Simulation summary

Crystal & Space group & System & Theory & Remark & Result \\
\hline
titanium monoaluminide (TiAl) & P4/mmm, no. 123 & CuAu-type (L1₀), relaxed shear in the (111)[1-10] slip system & r2SCAN meta-GGA & run without spin, though a magnetic state lies lower at the highest stress & strain normal to the plane (at 21% shear strain) 0.9 %; strain normal to the plane (at 22.8% shear strain) 1.0 %; strain normal to the plane (at 24.5% shear strain) 0.9 % \\
reaction Rh(EtCp)(chd)* → Rh(cyclo[CH2CHCHCHCHCH])(EtCp)* + H* on Rh(211) precovered with 11.2 H per nm² & - & 1.78 nm² cell, chd: 1,3-cyclohexadiene & r²SCAN+rVV10//rev-vdW-DF2 & the same calculation in rev-vdW-DF2 missed its lab check on clean surfaces' barriers; the barrier may be far too high, as the path may not begin at the reactant's lowest pose; only an estimate, as no saddle converged; the slab's lower magnetic state isn't used; it binds differently on the clean surface; further bonds break past the saddle & energy of the transition state less that on the clean surface, both relative to the gas 1.05 eV \\
Ge substituting for Al at the Σ5 (310)[001] symmetric tilt grain boundary in θ-CuAl2 & - & most stable site, one solute atom per 0.91 nm² & r2SCAN meta-GGA & - & shortest Ge-Cu distance from the solute 2.55 Å; shortest Ge-Al distance from the solute 2.58 Å; Bader charge of the Ge solute -1.23 e; Voronoi volume of the Ge solute 15.6 Å³ \\
heavily doped InAs (F-43m) with 1.56% substitution of In by Ca ([Ca] = 2.8×10²⁰ cm⁻³) & - & periodic impurity array (q = 0), undoped r2SCAN+rVV10 latt. params., w/o SOC & r2SCAN meta-GGA & the same calculation in HSE06 missed its lab check & theoretical change in the band gap on doping (between the host-like band edges) 0.050 eV \\
cubic yttrium sesquioxide & Ia-3, no. 206 & V_Y–H_i, charge -2, C1 symmetry, local vibrational mode: the highest of 3 found about its light atoms, mainly a stretch of O-H & RPBE at r²SCAN's lattice & - & harmonic wavenumber 3477 cm-1 \\
monoclinic zirconium(IV) oxide & - & F_i, charge -1, C1 symmetry, atom: the defect's F, with 3 Zr and 6 O as neighbours & RPBE at r²SCAN's lattice & - & single-atom (Einstein) wavenumber (stiffest axis, with all other atoms held, 72-site cell, one k-point) 436 cm-1 \\
added Be atom in a-Ni55W45 & - & initially placed in the largest voids and relaxed, averaged over sites & r2SCAN meta-GGA & a learned potential made the glass & magnetic moment of Be (at rest) 0 μB; distance from Be to its nearest atom (at rest) 2.06 Å \\
Pca2₁ Hf0.5Zr0.5O2 with 12.5% Ga on cation sites, compensated by vacancies on 3.12% of O sites & - & film orientation (001), -2% biaxial strain, single quasi-random Hf14Zr14Ga4O62 supercell, lowest unconstrained path located for switching 32 formula units & HSE06 on r²SCAN+rVV10 geometries & not checked against measurements; may be too low & switching barrier 40.9 meV per formula unit \\